{"compound": "monoclinic hafnium dioxide", "system": "hafnium-site manganese, charge -1, spin 2, about C1 symmetry, nucleus: Hf with 7 O at 2.04 to 2.25 Å, 3.1 Å from the atom with the most spin", "method": "DD-PBE0 on HSE06 geometries", "remark": "hardly checked against measurements for such a metal; the isotropic part lacks core polarization", "¹⁷⁷Hf isotropic hyperfine parameter a_iso [MHz]": 4.91, "axial hyperfine constant b of hafnium-177 with A∥ = a + 2b [MHz]": 0.29}
{"compound": "hafnium orthosilicate", "space_group": "I41/amd", "system": "oxygen-site nitrogen complexed with an interstitial hydrogen atom, charge -1, spin 1/2, about C1 symmetry, nucleus: Hf with 8 O at 2.18 to 2.31 Å, with the most spin", "method": "PBEsol on HSE06 geometries", "remark": "hardly checked against measurements for such a metal; this charge is never the stable one; not a gapped ground state in this method; the orbital term is left out, and may be large; the isotropic part lacks core polarization", "¹⁷⁷Hf isotropic hyperfine parameter a_iso [MHz]": -50.6, "axial hyperfine constant b of hafnium-177 with A∥ = a + 2b [MHz]": -12.0}
{"compound": "hafnium zirconate", "space_group": "Pc", "system": "zirconium-site lanthanum, polar orthorhombic phase, Hf and Zr in alternate (001) planes, charge +1, spin 1, about C1 symmetry, nucleus: Hf with 7 O at 2.02 to 2.31 Å, 5.14 Å from the atom with the most spin", "method": "HSE06", "remark": "a lower, rearranged state exists; the defect's images may have set the spin's place; the isotropic part lacks core polarization", "¹⁷⁷Hf isotropic hyperfine parameter a_iso [MHz]": -12.9, "axial hyperfine constant b of hafnium-177 with A∥ = a + 2b [MHz]": -0.53}